DFT results

With DFT-r2SCAN, we obtain for YHfTiIr2 (space group I-4m2) a field gradient Vzz (Ti) of 2.59 ×10²¹ V/m², a field gradient's asymmetry (Ti) of 0.00, a quadrupole coupling size (Ti) of 15.5 MHz and a highest NQR line (Ti) of 3.31 MHz.